## OsSi4P4 (P1), gap: HSE06, wavelength: 589, thickness: 500
r2SCAN+rVV10 with independent particles and HSE06's gap results
electronic permittivity by independent particles: 12.14

## Cd(IO3)2 (C2/c), gap: HSE06, wavelength: 589, thickness: 500
r2SCAN+rVV10 with independent particles and HSE06's gap results
electronic permittivity by independent particles: 4.52

## Cd2(PO4)(OH) (P-1), gap: HSE06, wavelength: 589, thickness: 500
r2SCAN+rVV10 with independent particles and HSE06's gap results
electronic permittivity by independent particles: 2.89

## MgIn2O2Cl4 (C2/m), gap: HSE06, wavelength: 589, thickness: 500
r2SCAN with independent particles and HSE06's gap results
electronic permittivity by independent particles: 3.31